Q: What does r²SCAN+D3(BJ) give for AgNCO in P21/m (-4.5% uniaxial strain along [100])?
A: The lowest optical phonon at the zone centre (negative if imaginary) is 31.16 cm⁻¹.

Q: What does PBEsol give for CaPdAg4 in F-43m (+1% biaxial strain in the (111) plane, other dimensions held) (remark: without LO-TO splitting)?
A: The highest zone-center phonon is 258 cm-1.

Task: estimate the PBEsol result for Sc2ZrZnCu2Al3 in Amm2.
Answer: lowest optical phonon at the zone centre (negative if imaginary) 114.9 cm⁻¹, electron-phonon coupling constant λ 0.540 and electrons' mean free path at 300 K 2.615 nm

Task: estimate the r2SCAN result for Y2NiZnSi2 in Pmm2 (at 5 GPa).
Answer: density of states within about 0.2 eV of the Fermi level 0.537 states/eV per atom

Q: What does PBEsol give for Cs2RbTlPd2S4 in Cm?
A: The volume is 26.8 Å³/atom.

Q: What does HISS+SOC give for Sr2NH in P-3m1 (on the lattice of Ba2NH)?
A: The lowest optical phonon at the zone centre (negative if imaginary) is -179.6 cm⁻¹.

Q: What does HSE06 give for SeO2 in Fdd2 (remark: doubtful: two programs disagree under PBEsol)?
A: The lattice constant a is 8.032 Å and the lattice constant c is 4.354 Å.

Q: What does LDA give for Na2GeN2 in I4/mmm (remark: doubtful)?
A: The hole mass (harmonic mean over directions) is 1.793 m_e.